DFT results

Hf2ZrSiO8 [I-4m2] (-0.75% biaxial strain in the (001) plane) was studied in vdW-DF-cx, where its computed energy band gap equals 4.21 eV.